First-principles data

Compound; System; Functional; Remark; Result
bare W(110); "MoOF4 adsorbed on a full inhibitor layer of aniline (bound by aniline → C6H6N* + ½ H2; 2.7 per nm²), 1.48 nm² cell, gas at 10 Pa"; transition-state theory on r²SCAN+rVV10; "not checked against measurements; the inhibitors move aside, over an unknown barrier; with estimated vibrations"; log10 θeq of the intact molecule at 400 °C, neglecting reactions 0.0
bare rhodium(111); "MoCl5 adsorbed on a full inhibitor layer of butanethiol (bound by BuSH → C4H9S* + ½ H2; 7.0 per nm²), less one molecule per cell,, A = 0.99 nm² per cell"; r²SCAN+rVV10; "not checked against measurements; r2SCAN+rVV10's magnetism here may be an artefact; the adsorbed precursor is ionized, so this holds only at about one per cell; the reference layer relaxed to a lower form"; E_ads of the molecule (negative = bound) -1.40 eV
OH-terminated wurtzite ZnO(0001) with a bridging hydroxyl density of 5.6 nm⁻²; reaction O-H* + Ru(dmbd)(CO)3 → O-Ru(CO)3(dmbd·H)* (Ru(dmbd)(CO)3 = tricarbonyl(2,3-dimethylbutadiene)ruthenium), A = 1.08 nm², P = 10 Pa; transition-state theory on r²SCAN+rVV10; "this method missed its lab check on sticking probabilities; a lower path may exist; a lower, reacted state exists; the polar slab has an unscreened field; the product can fall back, so it assumes a further step that takes 1 s; with estimated vibrations"; "common logarithm of the net per-site reaction rate in s⁻¹ at 150 °C, competition from other reactions ignored -12.3; common logarithm of the net per-site reaction rate in s⁻¹ at 250 °C, competition from other reactions ignored -10.4; common logarithm of the net per-site reaction rate in s⁻¹ at 350 °C, competition from other reactions ignored -10.0; common logarithm of the net per-site reaction rate in s⁻¹ at 450 °C, competition from other reactions ignored -10.9"
bare cubic TaN(100), distorted; "reaction Mo(cht)(CO)3 → MoC10H8O3* (in which its C bonds to the surface's N; Mo(cht)(CO)3 = tricarbonyl(cycloheptatriene)molybdenum), A = 1.54 nm² per cell"; r²SCAN+rVV10; "this method missed its lab check on barriers; a structure isn't fully relaxed; its electronic state is in doubt; the adsorbed molecule has a nearly broken bond; the ideal slab's distortion is peculiar to this cell"; activation energy from the adsorbed state 1.68 eV
amorphous Si3N4 with 4.3 NH2 and 4.3 NH per nm², carrying the product of N-H* + Ru(cymene)(chd) → N-Ru(cymene)(chd·H)*; reaction Ru(cymene)(chd·H)* + H2 → RuH(cymene)(chd·H)* + H* (with that H on an atom that held the fragment), 1.16 nm² cell; ωB97M-V//r²SCAN+rVV10; "not checked against measurements; a lower path may exist; its edge-sharing tetrahedra may be unusually reactive; one patch of a glass that a learned potential made; the reference surface relaxed to a lower form; the slab has a lower form; the surface rearranged as it relaxed"; "activation energy from the adsorbed state 0.94 eV; ΔETS (vs. separated reactants) 0.79 eV"
amorphous SiO2 with 4.1 OH/nm²; "reaction O-H* + Cu(hfac)2 → O-Cu(hfac)* + Hhfac (Cu(hfac)2 = bis(hexafluoroacetylacetonato)copper) at a full inhibitor layer of (dimethylamino)trimethylsilane (bound by SiMe3(NMe2) + H* → SiC3H9* + C2H7N; 2.8 per nm²), A = 1.45 nm², P = 10 Pa"; transition-state theory on optB88-vdW//r²SCAN+rVV10; "not checked against measurements; one patch of a glass that a learned potential made; the slab has a lower form; with estimated vibrations"; "lg(k_rev/s⁻¹), T = 250 °C 11.4; log10 of the fraction of impinging molecules that react at 250 °C -16.4"
Mo(110) surface covered by half a monolayer of oxygen on triply coordinated sites in a (2×1) pattern; "tricarbonyl(trimethylenemethane)ruthenium adsorbed on a full inhibitor layer of butanethiol (bound by BuSH → C4H9S* + ½ H2; 5.0 per nm²), less one molecule per cell,, A = 1.82 nm² per cell"; r²SCAN+rVV10; "not checked against measurements; the reference layer relaxed to a lower form"; E_ads of the molecule (negative = bound) -0.47 eV
amorphous HfO2 with 6.7 × 10¹⁴ F atoms/cm²; "reaction [C6H6N]H* + Ru(EtCp)2 → [C6H6N]Ru(EtCp)* + EtCpH (Ru(EtCp)2 = bis(ethylcyclopentadienyl)ruthenium) at a full inhibitor layer of aniline (bound by aniline → aniline*; 3.3 per nm²), less one molecule per cell,, A = 1.19 nm² per cell"; optB88-vdW//r²SCAN+rVV10; "not checked against measurements; one patch of a glass that a learned potential made; other bonds change too; the slab has a lower form"; "reaction energy from the separated reactants to the adsorbed products 0.75 eV; ΔE_rxn (separated reactants → separated products) 1.83 eV"
bare platinum(111); "reaction MoCl5 → MoCl4* + Cl* at a full inhibitor layer of pyridine (bound by pyridine → C5H4N* + ½ H2; 4.2 per nm²), less one molecule per cell,, A = 1.67 nm², P = 10 Pa"; transition-state theory on optB88-vdW//r²SCAN+rVV10; "not checked against measurements; an unconfirmed saddle; the inhibitors move aside, over an unknown barrier; with estimated vibrations"; "Arrhenius activation energy of the reaction from the adsorbed state at 400 °C 0.09 eV; log k (base 10, k in s⁻¹) for the surface reaction from the adsorbed state at 400 °C 12.5; log10 of the one-way (forward) rate per site in s⁻¹ at 400 °C, with no reverse reaction 4.1"
Ru(0001), with a quarter layer of O in hcp hollows (2×2); "reaction Ru(tmm)(CO)3 → Ru(tmm)(CO)2* + CO* (Ru(tmm)(CO)3 = tricarbonyl(trimethylenemethane)ruthenium) at a full inhibitor layer of (dimethylamino)trimethylsilane (bound by SiMe3(NMe2) → SiC3H9* + C2H6N*; 1.1 per nm²), less one molecule per cell,, 1.76 nm² cell"; optB88-vdW//r²SCAN+rVV10; not checked against measurements; "ΔETS (vs. separated reactants) -2.13 eV; activation energy from the adsorbed state 0.24 eV; ETS(inhibited) − ETS(uninhibited), each at its best site 0.02 eV; reaction energy from the separated reactants to the adsorbed products -2.74 eV"
amorphous Al2O3 with 7.2 OH/nm²; "reaction O-[C6H12BO2]* + MoO2Cl2 → O-MoOCl2(O[C6H12BO2])* at a full inhibitor layer of pinacolborane (bound by HBpin + H* → BC6H12O2* + H2; 2.7 per nm²), less one molecule per cell,, A = 1.11 nm², P = 10 Pa"; transition-state theory on rev-vdW-DF2//r²SCAN+rVV10; "not checked against measurements; one patch of a glass that a learned potential made; the product can fall back, so it assumes a further step that takes 1 s; the slab has a lower form; with estimated vibrations"; "common logarithm of the net per-site reaction rate in s⁻¹ at 250 °C, competition from other reactions ignored -13.1; common logarithm of the net per-site reaction rate in s⁻¹ at 400 °C, competition from other reactions ignored -13.4; common logarithm of the net per-site reaction rate in s⁻¹ at 550 °C, competition from other reactions ignored -13.6"
AlN(0001), with NH2 on three in four of the top Al atoms and NH3 on the rest, carrying the product of Ru(chd)(CO)3 → Ru(chd)(CO)2* + CO; H2 adsorbed, A = 1.00 nm², P = 10 Pa; transition-state theory on rev-vdW-DF2//r²SCAN+rVV10; "not checked against measurements; the polar slab has an unscreened field"; log10 θeq of the intact molecule at 250 °C, neglecting reactions -8.1
amorphous MoO3 with 4.1 OH per nm² (a model of molybdenum's native oxide), carrying the product of O-H* + Ru(EtCp)2 → O-Ru(EtCp)* + EtCpH; reaction Ru(EtCp)* + H2 → RuH(EtCp)* + H* (with that H on an atom that held the fragment), A = 1.46 nm², P = 10 Pa; transition-state theory on HSE06-D3(BJ)//r²SCAN+rVV10; "not checked against measurements; from a constrained structure, not a true saddle; one patch of a glass that a learned potential made; the reference surface relaxed to a lower form; with estimated vibrations"; "Arrhenius activation energy of the reaction from the adsorbed state at 250 °C 0.74 eV; log k (base 10, k in s⁻¹) for the surface reaction from the adsorbed state at 250 °C 3.8; lg(k_rev/s⁻¹), T = 250 °C 2.2; log10 of the one-way (forward) rate per site in s⁻¹ at 250 °C, with no reverse reaction -3.3"
bare TiN(100); "(1,3-cyclohexadiene)(p-cymene)ruthenium adsorbed on a full inhibitor layer of aniline (bound by aniline → C6H6N* + ½ H2; 4.5 per nm²), 1.78 nm² cell, gas at 10 Pa"; transition-state theory on optB88-vdW//r²SCAN+rVV10; "not checked against measurements; with estimated vibrations"; log10 θeq of the intact molecule at 250 °C, neglecting reactions -7.9
clean Ru(0001) surface versus an a-HfO2 surface with 6.7 OH groups per nm²; initial uptake of tetraisopropoxohafnium with no inhibitor, P_prec = 10 Pa; transition-state theory on rev-vdW-DF2//r²SCAN+rVV10 (no better than guessing on published processes); "this method missed its lab check on sticking probabilities; first steps on ideal surfaces, not a film's selectivity; one patch of a glass that a learned potential made; this approach missed its lab check on selectivity; uptake on HfO2 may be too high; uptake on Ru(0001) may be too high"; "orders of magnitude by which uptake on Ru(0001) is faster than on HfO2 at 150 °C 0.0; orders of magnitude by which uptake on Ru(0001) is faster than on HfO2 at 250 °C 0.0; orders of magnitude by which uptake on Ru(0001) is faster than on HfO2 at 350 °C 0.0"
Cl-capped silicon (100)-(2×1) surface, one Cl on each atom of the dimers; MoCl5 adsorbed, A = 1.18 nm² per cell; optB88-vdW//r²SCAN+rVV10; not checked against measurements; E_ads of the molecule (negative = bound) -0.51 eV
bare copper(110); "reaction MoCl5 → MoCl5* (between the inhibitors) at a full inhibitor layer of butanethiol (bound by BuSH → C4H9S* + ½ H2; 5.6 per nm²), less one molecule per cell,, A = 1.08 nm² per cell"; rev-vdW-DF2//r²SCAN+rVV10; "not checked against measurements; the inhibitors move aside, over an unknown barrier"; reaction energy from the separated reactants to the adsorbed products -2.13 eV
SiC (4H polytype, (0001) surface, one H bound to each top Si); reaction Si-H* + Ru(dmbd)(CO)3 → Si-Ru(CO)3(dmbd·H)* (Ru(dmbd)(CO)3 = tricarbonyl(2,3-dimethylbutadiene)ruthenium), A = 0.98 nm², P = 10 Pa; transition-state theory on optB88-vdW//r²SCAN+rVV10; "r2SCAN+rVV10 missed its lab check on sticking probabilities; on the hexagonally stacked one of this polytype's two terraces; with estimated vibrations"; log k (base 10, k in s⁻¹) for the surface reaction from the adsorbed state at 250 °C -7.7
model native oxide of W: a-WO3, 4.1 OH nm⁻²; "MoCl5 adsorbed on a full inhibitor layer of 3-hexyne (bound by hexyne + H* → C6H11*; 2.7 per nm²), A = 1.46 nm² per cell"; transition-state theory on r²SCAN+rVV10; "not checked against measurements; one patch of a glass that a learned potential made; with estimated vibrations"; "kB T² d ln k_des/dT for molecular desorption at 400 °C 0.63 eV; log10 of the pre-exponential factor for molecular desorption in s⁻¹ at 400 °C 16.5; log10[k_des,mol (s⁻¹)] at 250 °C 10.5; log10[k_des,mol (s⁻¹)] at 400 °C 11.9; log10[k_des,mol (s⁻¹)] at 550 °C 12.7"
wurtzite CoO(0001) with 5.7 bridging OH per nm² (a model of cobalt's native oxide); "reaction Mo(cht)(CO)3 → C10H7MoO3* + H* (by C-H scission, and then H2O leaves to the gas, taking the surface's OH with it; Mo(cht)(CO)3 = tricarbonyl(cycloheptatriene)molybdenum), 1.40 nm² cell, gas at 10 Pa"; transition-state theory on optB88-vdW//r²SCAN+rVV10; "r2SCAN+rVV10 missed its lab check on sticking probabilities; a lower path may exist; an upper limit; includes a rearrangement of the surface; the adsorbed molecule has a nearly broken bond; this method nearly closes the oxide's gap"; "common logarithm of the net per-site reaction rate in s⁻¹ at 150 °C, competition from other reactions ignored -5.6; common logarithm of the net per-site reaction rate in s⁻¹ at 250 °C, competition from other reactions ignored -2.7; common logarithm of the net per-site reaction rate in s⁻¹ at 350 °C, competition from other reactions ignored -2.4; common logarithm of the net per-site reaction rate in s⁻¹ at 450 °C, competition from other reactions ignored -2.2"